Ga5N2As2Sb in R3m, substitutional Si on the As site (site 1 of 2), 1 of 8 replaced by HSE06 hybrid DFT (remark: doubtful) => net μ_spin per cell 0.000 μB, maximum spin magnetic moment on a single atom 0.000 μB
In2BiO5 in C2/c, (100) surface, 10.3 Å film by PBEsol+D3(BJ) (remark: doubtful: it includes the strain energy of another functional's geometry) => surface energy 1.49 J m⁻²
Y7RuO12 in P-1, far pair by r²SCANh => calculated largest Eg near the Fermi energy 1.962 eV, calculated gap between the highest occupied and lowest unoccupied levels 1.962 eV, net μ_spin per cell 2 μB, maximum spin magnetic moment on a single atom 0.760 μB
CaLa2In in P4/mmm, neutral vacancy on the Ca sublattice, supercell size: 32 atoms, reference: pure elements by DFT (PBEsol) => E_form 0.80 eV
NbWSi2C4 in P3m1, substitutional B on the C site (next to 1 Si and 3 W), 1 of 16 replaced by r²SCAN+D3(BJ)-ATM => substitution energy 0.63 eV
SrAu3Sn3 in Pmmn, neutral vacancy on the Au sublattice (6-fold site), supercell size: 28 atoms, reference: pure elements by TM (remark: doubtful: it includes the strain energy of another functional's geometry) => E_form 0.84 eV
La2Y3 in R-3m, (0001) surface plane, 14.5 Å thick film by r2SCAN meta-GGA => workfunction 3.45 eV
HfSeTe in Pm, substitutional Sb on the Se site (site 2 of 4), 1 of 8 replaced by rVV10 => density of states N(E) averaged over approximately EF ± 0.4 eV 0.255 states/eV per atom